[transition-state theory on rev-vdW-DF2//r²SCAN+rVV10] bare a-HfO2, tricarbonyl(trimethylenemethane)ruthenium adsorbed on a full inhibitor layer of butanethiol (bound by BuSH → C4H9S* + H*; 0.8 per nm²), A = 1.19 nm², P = 10 Pa (remark: not checked against measurements; one patch of a glass that a learned potential made; with estimated vibrations): log10 of the equilibrium fractional coverage by the intact molecule, ignoring reactions (250 °C) = -4.4
[transition-state theory on r²SCAN+rVV10] bare (110) face of tungsten, isopropoxodimethylaluminium adsorbed on a full inhibitor layer of aniline (bound by aniline → C6H6N* + ½ H2; 2.7 per nm²), less one molecule per cell,, A = 1.48 nm², P = 10 Pa (remark: not checked against measurements; with estimated vibrations): log10 of the equilibrium fractional coverage by the intact molecule, ignoring reactions (250 °C) = 0.0